When an O atom (bonded to 2 Ga and 1 Zn at 1.79 to 2.11 Å) in amorphous In-Ga-Zn-O (In:Ga:Zn = 1:1:2) (defect-free, melt-quenched sample 6) is calculated with r2SCAN meta-GGA (remark: such values missed their lab check; a learned potential made the glass), the oxygen-17 quadrupolar coupling C_Q is -6.22 MHz and the asymmetry parameter of the nuclear quadrupole interaction is 0.46.

When free-standing wz-GaN(10-10) (bulk space group P6_3mc, thickness of 6 cation layers) (bare slab, in-plane cell relaxed, areas from the unrelaxed cell) is calculated with r2SCAN+rVV10 (remark: not checked against measurements; the k-mesh can miss a band edge), the electron affinity (EA) based on the bulk conduction band edge, averaged over the top and bottom surfaces is 3.76 eV.

When a vacancy of S beside a vacancy of S in free-standing monolayer PdS2 (pentagonal) is calculated with rev-vdW-DF2 (remark: not checked against measurements), the association energy (neutral pair from neutral constituents, positive = bound) is -0.12 eV.

When the elementary step AlClI3* → AlClI2* + I* at the Al/Sc-terminated (111) surface of Al3Sc is calculated with optB88-vdW//rev-vdW-DF2 (remark: this method puts whole depositions too far uphill), the surface reaction energy ΔE, each adsorbate in its own cell is -0.76 eV.

When the gas-phase reaction GeCl2(NCMe) → GeCl2 + MeCN (NCMe: acetonitrile) is calculated with a collision-limit estimate on CCSD(T)//PBE0-D3(BJ) (remark: not checked against measurements; at the collision or kT/h limit), the common logarithm of an upper bound on the high-pressure-limit rate constant in s⁻¹ at 400 °C is 13.1.

We ran HSE06 on r2SCAN geometries on the intrinsic Frank partial in BAs (boron monoarsenide) (F-43m) (Burgers vector 1/3⟨111⟩, line along ⟨110⟩, fault plane (111), core structure: 5/7 ring, with every atom fourfold, dipole array with cores 14 Å apart) (remark: the same calculation in r2SCAN missed its lab check; the cell has little or no gap, so it may not be converged; an electronic state is unsure; the structures' cores lie at unlike spacings) and found that its relative core energy ΔE_core (vs the r2SCAN ground-state core, mean of As and B cores) is 0.398 eV/Å.

When AlN in the flat-layer P6_3/mmc-type hexagonal structure (planarity imposed), with Ca on 4.17% and Ta on 2.08% of cation sites (stress-free, Al45Ca2TaN48 SQS supercell, one configuration) is calculated with HSE06 on r2SCAN+rVV10 geometries (remark: this method missed its lab check), the theoretical energy band gap (counting any defect levels) is 3.34 eV.

When the reaction N-H* + WF6 → N-WF5* + HF at a full inhibitor layer of acetic acid (bound by AcOH + NH2* → C2H3O2* + NH3; 4.3 per nm²) on a-Si3N4 with 4.3 NH2/nm² and 4.3 NH/nm² (slab cell with a surface area of 1.16 nm²) is calculated with optB88-vdW//r2SCAN+rVV10 (remark: not checked against measurements; its edge-sharing tetrahedra may be unusually reactive; one patch of a glass that a learned potential made; the slab has a lower form), the transition-state energy relative to the separated reactants is 0.71 eV, the activation energy from the adsorbed state is 1.28 eV, the ΔE‡ shift of the TS level by the inhibitor (inhibited − uninhibited, best site on each) is 1.20 eV, the final-state energy with products adsorbed, relative to reactants at infinite separation is -0.58 eV and the reaction energy from the separated reactants to the separated products is -0.09 eV.

We ran LAK ΔSCF on r2SCAN geometries on a random atom in amorphous In-Ga-Zn-O (In:Ga:Zn = 2:2:1) (no defects introduced) (remark: not checked against measurements; a learned potential made the glass) and found that its site-averaged In 3d CLS (16 sites, site BE minus mean In BE in the defect-free film) is 0.00 eV, its shift in In 3d core-electron binding energy (ΔCEBE) from the In average of the film without defects, minimum of 16 sites is -0.46 eV, its In 3d BE shift vs. the defect-free film's In mean (highest of 16 sites) is 0.51 eV, its 1σ spread of the In 3d core-level binding-energy shift over 16 sites is 0.28 eV, its ΔEB(In 3d) relative to the In average in the defect-free film (mean of the 4 sites coordinated to 5 O) is 0.26 eV and its ΔEB(In 3d) relative to the In average in the defect-free film (mean of the 12 sites coordinated to 6 O) is -0.09 eV.

We ran r2SCAN+rVV10 on the reaction Al-N + NH3 → Al-NH2 + H-N of one molecule with one Al-N bond in AlN in the amorphous state (at one 1.86 Å bond picked for a low transition state, with the attacked Al bonded to 4 N, and the leaving N to 4 Al at angles of 86°, 107° and 162° to the bond, before the molecule comes) (remark: a learned potential made the glass) and found that its q_Bader(attacked Al) is 2.39 e and its AIM charge on the departing nitrogen atom is -2.41 e.

We ran optB88-vdW//rev-vdW-DF2 on CF3C(O)CC(O)CFO(ads) on Cu(111) (remark: the same calculation in rev-vdW-DF2 missed its lab check) and found that its formation energy relative to H2O(g), CH4(g), HF(g) and H2(g) is 9.60 eV.

We ran PBEsol ΔSCF on r2SCAN+rVV10 geometries on a surface O atom (bonded to H and Si, and to Ta of the adsorbate; level with the adsorbate-free surface's top heavy atom) beside the adsorbed product of the step O-TaCl4* + BEt3 → O-TaEtCl3* + BEt2Cl (earlier: TaCl5 binds at O-H and loses Cl as HCl) on α-cristobalite SiO2(101) with 4.9 single silanols per nm² (coverage 0.61 per nm²) (remark: its lab check passed, but had no case like this; the product may have lower forms) and found that its oxygen 1s ionisation energy referred to the adsorbate-free surface's vacuum level after calibration against a single measured line is 538.98 eV and its O 1s CLS relative to the substrate component is 1.04 eV.

When the band of the bend of GeH bonded to three Ge (2 modes per cell) at the reacting site before the step Ge-H* + SiMe3(NMe2) → Ge-SiMe3* + HNMe2 on 2×1-reconstructed (100) face of germanium with one hydrogen atom chemisorbed on every dimer atom (A_cell = 1.3 nm²) is calculated with DFT (PBEsol), the intensity-weighted band center in the harmonic approximation is 527 cm-1.

We ran PBEsol on rescaled r2SCAN geometries on a free-standing (001) slab, 1.07 nm thick, of TiSi2 (titanium disilicide) (Fddd) (a < b < c, 5 atomic layers thick, ordered F adlayer on the top surface at 5.1 atoms/nm²) and found that its DOS at EF per conductor atom is 0.319 states/(eV atom).

When Lu-doped wurtzite AlN with Lu on 16.7% of cation sites (stress-free, Al40Lu8N48 SQS supercell, one configuration) is calculated with r2SCAN+rVV10 (remark: this method missed its lab check), the kt² is 11.1 %.

When perovskite-phase BaTiO3 ((111) film at +2% biaxial strain, space group Cm, pseudocubic axes a ≤ b ≤ c) is calculated with DFT-LDA (remark: the same calculation in PBEsol on the r2SCAN+rVV10 structure missed its lab check), the ion-clamped dielectric constant in the a direction is 5.92, the b-axis optical permittivity is 5.93 and the optical-frequency dielectric constant for E ∥ c is 5.94.

We ran r2SCAN meta-GGA on wurtzite ZnO with Ca on 33.3% of the cation sites (stress-free, one quasi-random Zn32Ca16O48 cell, uniform polarization reversal through the layered hexagonal structure) (remark: not checked against measurements) and found that its ferroelectric switching energy barrier is 60.3 meV per formula unit, its energy difference between the reversed and initial states at fixed dopant positions is -0.9 meV per formula unit and its Ps = ΔP/2 along the c axis is 64.9 μC cm⁻².

We ran ωB97X-D3(BJ) on gaseous BMe2(NHMe) (name: dimethyl(methylamino)borane) and found that its Hirshfeld partial charge on boron is 0.17 e, its Hirshfeld fragment charge per coordinated methyl group is -0.08 e and its Hirshfeld charge on the methylamido ligand is -0.01 e.

When a 5-atom Pd cluster on bare WC(0001), ending in W (unreacted with the surface) is calculated with DFT (PBEsol) (remark: the same calculation in r2SCAN+rVV10 missed its lab check; a larger cell may hold a lower, longer shape), the energy of the heaped or upright form less the flat-lying form is 2.01 eV.

We ran rev-vdW-DF2 on substitutional F at the Ru site 2.2 Å below the Ru/Si-terminated (110) surface of CsCl-type RuSi (F moves off-site on relaxation) (remark: this method missed its lab check on pure metals; metastable, as the impurity lies over 1 eV lower away from the site) and found that its substitution energy ΔE_sub (F source: HF gas minus 0.5 H2, Ru sink: solid Ru) is 3.38 eV and its ΔE_seg (this site minus the equivalent site at 4.2 Å depth) is -0.56 eV.

When Ge-Ge scission by HF2⁻(aq) (Ge model cluster: Ge(GeH3)F2-GeH3) (explicit solvation by 3 further H2O, 1 mol dm⁻³ etchant, by an associative mechanism) is calculated with ωB97M-V/SMD//B3LYP-D4 (remark: this method missed its lab check; no saddle was found, so a constrained structure stands in for it), the Gibbs free energy of the first transition state (Ge-F bond formation and H transfer) relative to the separated reactants at 25 °C is 36.9 kJ mol⁻¹.

When B_Ga at the (111) extrinsic stacking fault in GaAs (gallium monoarsenide) (F-43m) (q = 0, with respect to the same defect in the bulk) is calculated with PBEsol on rescaled r2SCAN geometries (VASP) (remark: not checked against measurements), the relative defect energy ΔE at a cubic (k) site 1.2 Å from the fault mid-plane towards the anion-polar face is -0.005 eV, the E_site at d = 2.0 Å from the fault center (cation-face side, hexagonal layer) is 0.039 eV and the relative energy of the site with local cubic stacking 5.3 Å from the fault midplane on the cation-face side is -0.011 eV.

When interstitial H neighboring interstitial F in m-zirconium(IV) oxide (minimum-energy configuration at every charge state) is calculated with r2SCAN meta-GGA (remark: not checked against measurements), the charge-state transition level (0/+1) referenced to the VBM is 0.37 eV, the ∂(ε(+1/0) − E_VBM)/∂P is 28 meV/GPa and the pressure coefficient of the (+1/0) transition level relative to the conduction band, as depth below the CBM is -28 meV/GPa.

We ran PBE0-D3(BJ) on gaseous ScF (remark: a ground state's spin is unsure) and found that its molecular dipole is 2.35 D, its orbital energy of the HOMO is -4.93 eV, its theoretical HOMO–LUMO gap is 2.93 eV, its zero-point energy (ZPE) is 4.2 kJ mol⁻¹, its S°(298 K) is 222 J/(mol K) and its harmonic wavenumber of the strongest infrared band is 703 cm-1.

We ran optB88-vdW//rev-vdW-DF2 on a layer of adsorbed CH on Ni/Si-terminated NiSi(010) (lattice parameters b < a < c) (lateral cell area: 1.16 nm²) (remark: not checked against measurements; the surface itself rearranges; lies above a mixture of thinner and denser layers in rev-vdW-DF2) and found that its average formation energy per adsorbate at a coverage of 11.3 nm⁻², relative to gas-phase CH4 and H2 is 1.62 eV.

We ran DFT-LDA on wurtzite AlN with silicon substituted on 12.5% of cation sites and a compensating cation-vacancy concentration of 4.17% of cation sites (stress-free, Al40Si6N48 SQS supercell, one configuration) (remark: not checked against measurements) and found that its unit-cell dimension a is 3.073 Å and its c-axis lattice parameter is 4.917 Å.

We ran HSE06 on r2SCAN+rVV10 geometries on monoclinic (P21/c) ZrO2 with Gd on 3.12% of the cation sites, Sc on 3.12% of the cation sites and compensating vacancies on 1.56% of the O sites (stress-free, one quasi-random Zr30GdScO63 cell) (remark: not checked against measurements) and found that its total energy relative to the ferroelectric orthorhombic phase (Pca21) is -56.1 meV per formula unit.

When the gas-phase reaction SbH2(OiPr) → SbH3 + Me2CO is calculated with ωB97M(2)//PBE0-D3(BJ) (remark: not checked against measurements), the Δ‡H at 298 K (one step) is 221.1 kJ mol⁻¹.

When wurtzite Al0.75Sc0.25N with silicon substituted on 6.25% of cation sites and a compensating cation-vacancy concentration of 2.08% of cation sites ((0001) layer biaxially strained by +3%, one Al32Sc12Si3N48 quasirandom cell, no configurational averaging) is calculated with DFT-LDA (remark: not checked against measurements), the unit-cell dimension a is 3.290 Å and the c-axis lattice parameter is 4.734 Å.

We ran DD-PBE0 on HSE06 geometries on a substitutional Mn impurity in diamond cubic elemental silicon (charge 0, spin 3/2, about C3v symmetry, nucleus: Mn with 4 Si at 2.42 to 2.48 Å, part of the defect and with the most spin) (remark: transition-metal guests' couplings missed their lab check; may be spin-contaminated; the orbital term is left out, and may be large) and found that its A_iso(⁵⁵Mn) is -35.2 MHz and its ⁵⁵Mn dipolar HFC constant (A∥ − A_iso)/2 is 14.8 MHz.

We ran r2SCAN meta-GGA on Y replacing Ga in InGaZnO4 (indium gallium zinc oxide) (P2/m) (0 charge state, Ga and Zn arranged in ordered rows) and found that its mean QTAIM charge q(Ga) of 2 atoms 3.4 Å from the centre of the defect is 1.92 e, its net Bader charge of one indium atom located 3.7 Å from the centre of the defect is 1.94 e, its mean QTAIM charge q(O) of 4 atoms 4.0 Å from the centre of the defect is -1.30 e and its net Bader charge of one gallium atom located 4.6 Å from the centre of the defect is 1.93 e.

When a freestanding anatase (I41/amd) TiO2 (101) slab with 4 cation layers (2×1 cell, with 2 × (O replaced by 2 F) on each face per 39 Å² cell) is calculated with r2SCAN+rVV10 (remark: not checked against measurements), the surface stress along the 7.55 Å cell edge (tensile positive) is 0.69 N/m, the in-plane surface stress normal to the 7.55 Å lattice vector (positive = tensile) is 1.02 N/m and the magnitude of the surface stress fxy (x along the 7.55 Å cell edge) is 0.00 N/m.